Relaxed structures from a DFT study of C on Si's site next to Hf on Si's site in Si3N4 (P63/m)

They can include metastable forms and reference structures, such as a clean host or a free molecule. Learned potentials proposed many of the starting structures, and made any amorphous part.

A periodic cell (CHfN96Si70), relaxed in HSE06:
168
Lattice="0 -13.173 0 11.4082 -6.5865 0 -3.8027 6.5865 11.6245" pbc="T T T"
Si 11.161 -17.055 0.715
N 8.626 -15.36 0.733
N 3.813 -14.821 0.723
Si 5.507 -14.51 0.732
Si 10.011 -14.325 0.737
C 2.883 -13.851 0.721
N 5.397 -12.807 0.733
N 8.931 -11.229 0.738
N 1.362 -11.116 0.717
Si 7.387 -10.452 0.737
N -0.013 -8.764 0.725
N 4.817 -8.719 0.716
N 7.613 -8.745 0.722
Si 1.582 -8.095 0.721
Si 9.212 -8.09 0.718
Si 6.231 -7.702 0.712
N 1.379 -6.373 0.723
N 8.991 -6.368 0.715
N 5.155 -4.546 0.715
Hf 3.23 -3.603 0.716
N 1.142 -2.49 0.721
N 2.488 -13.334 1.953
Si 2.218 -11.58 2.127
Si 0.23 -2.738 2.127
N 10.369 -17.585 2.155
Si 7.822 -15.844 2.19
N 6.254 -15.092 2.172
N 9.969 -13.398 2.201
Si 5.223 -11.94 2.201
Si 9.759 -11.676 2.2
N 3.811 -10.937 2.17
N 6.587 -10.902 2.214
Si 4.019 -9.214 2.175
N 2.418 -8.545 2.183
N 10.063 -8.548 2.153
N 6.185 -6.763 2.171
Si 1.282 -5.492 2.242
Si 8.955 -5.422 2.163
Si 5.973 -5.031 2.151
N -0.075 -4.443 2.234
N 7.584 -4.375 2.188
N 2.643 -4.487 2.407
Si 2.444 -1.176 3.509
N 8.626 -15.35 3.65
Si 5.399 -14.684 3.621
N 5.211 -12.952 3.618
N 1.37 -11.247 3.585
Si -0.222 -10.526 3.599
N -0.007 -8.817 3.635
N 4.823 -8.732 3.635
N 7.62 -8.747 3.639
Si 9.22 -8.093 3.604
Si 6.232 -7.711 3.625
N 9.011 -6.373 3.608
N 5.173 -4.612 3.65
N 3.809 -2.227 3.55
N 1.019 -2.148 3.577
Si 10.033 -14.339 3.661
N 8.952 -11.215 3.664
Si 7.399 -10.455 3.664
Si 1.576 -8.137 3.652
N 1.327 -6.439 3.692
Si 3.571 -3.957 3.707
Si 2.228 -11.67 5.04
Si 0.224 -2.659 5.048
N 2.426 -0.223 4.987
N -1.016 2.156 5.047
Si 5.188 -12.013 5.085
N 3.809 -10.974 5.061
N 6.581 -10.981 5.101
Si 4.02 -9.256 5.086
N 2.425 -8.576 5.1
N -1.398 -6.799 5.122
N 6.202 -6.783 5.092
Si 1.367 -5.444 5.114
Si 8.979 -5.436 5.064
Si -1.586 -5.069 5.101
Si 6.018 -5.06 5.094
N 0.004 -4.379 5.091
N 7.609 -4.383 5.095
Si 7.819 -2.668 5.101
N -1.365 -1.965 5.06
N 6.229 -1.961 5.079
N 2.781 -4.434 5.158
N 5.21 -12.968 6.532
N 1.387 -11.221 6.488
Si -0.2 -10.516 6.482
N 4.819 -8.754 6.542
N 7.608 -8.791 6.538
Si 9.198 -8.114 6.513
Si 6.23 -7.739 6.54
N 8.999 -6.393 6.506
N 1.024 -2.159 6.506
N 3.813 -2.199 6.513
Si 5.402 -1.519 6.54
Si 2.436 -1.154 6.479
N 8.625 -15.334 6.559
N 8.984 -11.226 6.565
Si 7.401 -10.506 6.553
N 0.005 -8.797 6.556
Si 1.592 -8.113 6.554
Si -1.37 -7.745 6.588
N 1.4 -6.39 6.569
N 5.188 -4.611 6.555
Si 3.6 -3.916 6.572
N 2.408 -0.202 7.94
N -1.019 2.147 7.901
Si 5.177 -12.02 7.986
N 3.804 -10.973 7.971
N 6.589 -11.015 7.995
Si 4.012 -9.259 7.995
N 2.421 -8.556 8.013
N 6.199 -6.793 7.996
Si 1.384 -5.427 8.009
Si -1.578 -5.083 8.016
Si 6.021 -5.063 8.006
N 0.005 -4.386 7.999
N 2.774 -4.391 8.012
N 7.613 -4.378 7.998
Si 0.221 -2.666 7.966
Si 7.83 -2.658 8.02
N -1.375 -1.99 7.966
N 6.242 -1.957 7.996
Si -2.436 1.14 7.958
Si 2.215 1.519 7.958
N -1.377 -6.81 8.078
N 4.822 -8.767 9.444
N 7.597 -8.818 9.442
Si 6.228 -7.754 9.444
N 5.15 -4.621 9.442
Si 3.598 -3.866 9.441
N 3.82 -2.159 9.427
N 1.021 -2.144 9.42
Si -2.227 -1.553 9.413
Si 2.431 -1.125 9.417
N -2.476 0.145 9.379
N 5.21 0.216 9.443
N 1.369 1.967 9.402
Si -0.232 2.627 9.352
Si 7.382 -10.526 9.451
N 0.004 -8.817 9.524
Si 1.594 -8.098 9.469
N 1.406 -6.366 9.473
N -2.434 -4.661 9.471
Si 5.419 -1.505 9.455
N -2.785 4.44 9.49
Si -1.359 -7.762 9.558
N -1.161 2.097 10.652
N 7.531 -4.444 10.848
Si -2.521 1.092 10.827
Si 5.153 -12.008 10.891
N 3.781 -10.962 10.879
N 6.566 -10.999 10.898
Si 4.017 -9.259 10.901
N 2.45 -8.507 10.917
N 6.165 -6.811 10.901
Si 1.42 -5.353 10.889
Si 5.957 -5.089 10.901
Si -1.585 -4.994 10.931
N 0.009 -4.35 10.894
N 2.783 -4.313 10.886
Si 0.217 -2.626 10.882
N -1.385 -1.959 10.883
N 6.26 -1.961 10.908
N 2.384 -0.178 10.876
Si 2.17 1.553 10.903
Si -3.573 3.848 10.94
N -1.315 -6.748 11.113

A periodic cell (CHfN96Si70, charge -1, net moment 1 μB), relaxed in HSE06:
168
Lattice="0 -13.173 0 11.4082 -6.5865 0 -3.8027 6.5865 11.6245" pbc="T T T"
N 8.644 -15.364 0.741
N 3.883 -14.768 0.731
Si 5.552 -14.489 0.74
Si 10.025 -14.327 0.746
C 2.983 -13.726 0.729
N 5.517 -12.782 0.742
N 8.939 -11.223 0.747
N 1.4 -11.103 0.726
Si -0.208 -10.473 0.724
Si 7.396 -10.439 0.746
N 0.005 -8.761 0.734
N 4.831 -8.707 0.727
N 7.625 -8.73 0.732
Si 1.599 -8.09 0.731
Si 9.226 -8.082 0.727
Si 6.24 -7.69 0.722
N 1.39 -6.368 0.732
N 9.01 -6.36 0.724
N 5.16 -4.525 0.724
Hf 3.213 -3.51 0.725
N 1.137 -2.516 0.73
N 2.425 -13.333 2.021
Si 2.241 -11.609 2.146
Si 0.238 -2.741 2.142
N 10.391 -17.579 2.164
Si 7.839 -15.842 2.2
N 6.285 -15.086 2.189
N 9.972 -13.397 2.209
Si 5.247 -11.931 2.202
Si 9.767 -11.675 2.209
N 3.834 -10.934 2.175
N 6.599 -10.87 2.229
Si 4.033 -9.216 2.182
N 2.437 -8.533 2.194
N 10.071 -8.545 2.163
N 6.194 -6.75 2.181
Si 1.304 -5.478 2.247
Si 8.974 -5.413 2.172
Si 5.977 -5.014 2.153
N -0.069 -4.448 2.25
N 7.599 -4.372 2.198
N 2.654 -4.464 2.409
Si 2.416 -1.155 3.496
Si 5.4 -14.676 3.617
N 5.239 -12.941 3.625
N 1.39 -11.212 3.603
Si -0.202 -10.515 3.609
N 0.006 -8.805 3.644
N 4.833 -8.725 3.645
Si 9.234 -8.085 3.615
Si 6.24 -7.7 3.633
N 9.029 -6.364 3.618
N 1.018 -2.173 3.603
N 3.804 -2.208 3.557
N 8.645 -15.354 3.661
Si 10.043 -14.335 3.671
N 8.959 -11.21 3.674
Si 7.411 -10.439 3.676
N 7.633 -8.732 3.654
Si 1.591 -8.129 3.66
N 1.345 -6.43 3.699
N 5.179 -4.599 3.657
Si 3.575 -3.935 3.71
Si 2.235 -11.664 5.049
N 2.415 -0.217 5.001
Si 5.201 -12.006 5.088
N 3.82 -10.969 5.074
N 6.591 -10.967 5.112
Si 4.029 -9.251 5.094
N 2.436 -8.566 5.112
N -1.396 -6.796 5.131
N 6.207 -6.774 5.101
Si 1.379 -5.439 5.123
Si 8.991 -5.426 5.072
Si -1.581 -5.068 5.112
Si 6.022 -5.05 5.099
N 0.008 -4.384 5.11
N 7.616 -4.378 5.1
Si 0.23 -2.666 5.064
Si 7.824 -2.663 5.105
N -1.358 -1.964 5.074
N 6.233 -1.957 5.082
N -1.004 2.165 5.056
N 2.789 -4.425 5.164
N 5.224 -12.959 6.539
N 1.397 -11.207 6.5
Si -0.19 -10.507 6.494
Si 9.208 -8.107 6.525
Si 6.236 -7.732 6.548
N 9.012 -6.386 6.514
N 1.031 -2.16 6.521
N 3.817 -2.188 6.52
Si 5.407 -1.512 6.543
Si 2.436 -1.145 6.485
N 8.63 -15.335 6.563
N 8.992 -11.216 6.572
Si 7.411 -10.497 6.563
N 0.011 -8.788 6.564
N 7.616 -8.781 6.55
N 4.826 -8.747 6.551
Si 1.6 -8.107 6.567
Si -1.369 -7.74 6.601
N 1.414 -6.383 6.581
N 5.193 -4.604 6.562
Si 3.606 -3.904 6.577
N 2.411 -0.193 7.949
N -1.009 2.155 7.911
Si 5.189 -12.01 7.994
N 3.813 -10.967 7.98
N 6.6 -11.004 8.005
Si 4.018 -9.252 8.004
N 2.427 -8.551 8.026
N 6.203 -6.789 8.005
Si 1.396 -5.421 8.023
Si -1.571 -5.079 8.027
Si 6.026 -5.06 8.012
N 0.014 -4.383 8.009
N 2.783 -4.378 8.019
N 7.617 -4.382 7.995
Si 0.231 -2.664 7.98
Si 7.833 -2.664 8.021
N -1.364 -1.98 7.976
N 6.247 -1.956 7.998
Si -2.424 1.147 7.969
Si 2.221 1.529 7.97
N -1.388 -6.806 8.082
N 4.842 -8.77 9.447
N 5.157 -4.616 9.449
Si 3.608 -3.85 9.446
N 1.032 -2.137 9.431
N 3.831 -2.144 9.43
Si -2.211 -1.544 9.427
Si 2.438 -1.114 9.427
N -2.458 0.155 9.391
N 5.227 0.225 9.449
N 1.376 1.981 9.413
Si -0.227 2.648 9.367
Si 7.402 -10.515 9.461
N 0 -8.798 9.534
N 7.61 -8.805 9.452
Si 1.595 -8.091 9.489
Si 6.239 -7.749 9.453
N 1.434 -6.356 9.485
N -2.415 -4.628 9.473
Si 5.432 -1.496 9.46
N -2.787 4.415 9.481
Si -1.387 -7.742 9.588
N -1.151 2.121 10.668
N 7.536 -4.449 10.849
Si -2.499 1.107 10.841
Si 5.172 -11.999 10.9
N 3.796 -10.96 10.886
N 6.587 -10.992 10.908
Si 4.036 -9.257 10.906
N 2.483 -8.5 10.916
N 6.168 -6.81 10.91
Si 1.443 -5.345 10.906
Si 5.965 -5.088 10.909
Si -1.562 -5.022 10.931
N 0.031 -4.347 10.909
N 2.794 -4.282 10.889
Si 0.231 -2.629 10.896
N 6.268 -1.957 10.914
N -1.366 -1.947 10.893
N 2.393 -0.165 10.885
Si 2.174 1.57 10.919
Si -3.565 3.846 10.942
N -1.378 -6.747 11.062

A periodic cell (CHfN96Si70, charge -2), relaxed in HSE06:
168
Lattice="0 -13.173 0 11.4082 -6.5865 0 -3.8027 6.5865 11.6245" pbc="T T T"
N 5.847 -12.778 0.604
N 8.641 -15.376 0.717
Si 5.739 -14.454 0.72
Si 10.026 -14.335 0.717
N 1.388 -11.179 0.729
N 8.918 -11.217 0.725
Si -0.193 -10.501 0.715
Si 7.338 -10.472 0.741
N 0.003 -8.778 0.722
N 4.821 -8.704 0.73
N 7.616 -8.749 0.733
Si 1.597 -8.099 0.722
Si 9.215 -8.106 0.718
Si 6.236 -7.704 0.728
N 1.38 -6.376 0.723
N 9.023 -6.377 0.715
N 5.148 -4.492 0.727
Hf 3.17 -3.334 0.735
N 1.142 -2.479 0.738
N 4.031 -14.595 1.032
C 3.68 -13.486 1.616
Si 5.084 -12.099 2.068
Si 5.967 -5.017 2.134
Si 0.233 -2.738 2.15
N 10.382 -17.582 2.163
Si 7.871 -15.879 2.193
N 6.34 -15.103 2.204
N 9.961 -13.4 2.175
Si 9.748 -11.673 2.181
Si 2.212 -11.579 2.191
N 3.796 -10.918 2.18
N 6.499 -10.905 2.198
Si 4.034 -9.228 2.179
N 10.066 -8.555 2.163
N 2.431 -8.534 2.184
N 6.189 -6.755 2.178
Si 1.307 -5.469 2.217
Si 8.979 -5.437 2.167
N -0.077 -4.447 2.231
N 7.603 -4.4 2.187
N 2.511 -13.314 2.308
N 2.649 -4.422 2.351
Si 5.416 -14.691 3.624
Si 10.034 -14.336 3.632
N 5.275 -12.971 3.636
N 1.353 -11.199 3.642
N 8.928 -11.215 3.638
Si -0.228 -10.502 3.618
Si 7.346 -10.473 3.616
N -0.001 -8.794 3.627
N 7.611 -8.756 3.635
N 4.818 -8.72 3.644
Si 1.589 -8.127 3.641
Si 9.212 -8.113 3.614
Si 6.231 -7.712 3.624
N 9.029 -6.387 3.618
N 5.169 -4.616 3.641
N 0.992 -2.193 3.64
N 3.8 -2.229 3.612
N 8.666 -15.391 3.65
N 1.359 -6.42 3.669
Si 3.571 -3.953 3.688
Si 2.391 -1.2 3.666
Si 5.201 -12.019 5.063
Si 2.215 -11.667 5.076
N 3.805 -10.988 5.069
N 6.571 -10.961 5.095
Si 4.017 -9.267 5.079
N 2.425 -8.574 5.094
N -1.418 -6.799 5.075
N 6.2 -6.784 5.092
Si 1.365 -5.445 5.101
Si 8.984 -5.443 5.07
Si -1.614 -5.072 5.079
Si 6.014 -5.064 5.082
N -0.014 -4.402 5.098
N 2.776 -4.433 5.139
N 7.607 -4.401 5.078
Si 0.199 -2.689 5.092
Si 7.824 -2.69 5.088
N -1.38 -1.979 5.081
N 6.235 -1.987 5.084
N 2.377 -0.225 5.102
N -1.023 2.164 5.066
N 8.628 -15.365 6.532
N 5.225 -12.963 6.53
N 1.382 -11.204 6.524
N 8.979 -11.207 6.538
Si -0.205 -10.507 6.505
Si 7.399 -10.495 6.537
N -0.001 -8.79 6.54
N 4.812 -8.755 6.536
N 7.603 -8.777 6.544
Si 1.589 -8.115 6.547
Si 9.196 -8.112 6.532
Si -1.388 -7.745 6.535
Si 6.221 -7.739 6.537
N 9.012 -6.39 6.519
N 5.183 -4.609 6.539
N 1.016 -2.182 6.542
N 3.809 -2.19 6.527
Si 5.405 -1.516 6.535
N 1.417 -6.39 6.551
Si 3.598 -3.906 6.552
Si 2.417 -1.16 6.553
N -1.015 2.159 7.931
Si 5.192 -12.01 7.981
N 3.804 -10.978 7.978
N 6.589 -10.989 7.987
Si 4.007 -9.263 7.987
N 2.413 -8.572 8.002
N -1.413 -6.807 7.961
N 6.18 -6.788 7.988
Si 1.398 -5.424 7.992
Si -1.589 -5.082 8.006
Si 6.015 -5.06 7.992
N 0.01 -4.396 7.998
N 2.781 -4.369 7.991
N 7.608 -4.398 7.973
Si 0.215 -2.679 8.001
Si 7.833 -2.68 7.998
N -1.369 -1.972 7.979
N 6.247 -1.965 7.983
N 2.392 -0.194 7.988
Si -2.424 1.145 7.974
Si 2.208 1.528 7.99
Si 7.407 -10.491 9.438
N 4.833 -8.775 9.427
N 7.593 -8.776 9.445
Si 6.221 -7.737 9.439
N 1.488 -6.366 9.432
N 5.157 -4.604 9.428
N -2.402 -4.52 9.424
Si 3.609 -3.826 9.417
N 1.022 -2.142 9.441
N 3.838 -2.123 9.413
Si -2.214 -1.546 9.435
Si 5.442 -1.493 9.447
N -2.436 0.167 9.406
N 5.244 0.225 9.436
N 1.364 1.977 9.43
Si -0.234 2.661 9.392
N -2.779 4.388 9.436
Si 1.587 -8.098 9.466
Si -1.407 -7.691 9.5
Si 2.427 -1.117 9.456
N -0.004 -8.793 9.558
N -1.148 2.17 10.719
N -1.401 -6.704 10.775
Si 1.487 -5.355 10.848
N 2.771 -4.207 10.833
Si 5.188 -12.012 10.891
N 3.801 -10.987 10.879
N 6.59 -10.989 10.89
Si 4.045 -9.293 10.88
N 2.474 -8.569 10.88
N 6.156 -6.799 10.893
Si -1.559 -5.099 10.878
Si 5.961 -5.069 10.897
N 0.05 -4.377 10.925
N 7.541 -4.432 10.855
Si 0.233 -2.664 10.907
N -1.364 -1.96 10.894
N 6.274 -1.957 10.904
N 2.385 -0.166 10.903
Si -2.486 1.127 10.853
Si 2.161 1.573 10.936
Si -3.544 3.872 10.917
